hybrid DFT (HSE06) run on monoclinic In₃Se₄ (space group No. 12), (1 1 0) face, film thickness 11.4 Å finished: electronic DOS in a window of about ±0.2 eV centered on the Fermi energy = 0.209 states/eV per atom
DFT-PBEsol run on monoclinic Pt₃Si (space group No. 12) finished: electronic DOS in a window of about ±0.4 eV centered on the Fermi energy = 0.330 states/eV per atom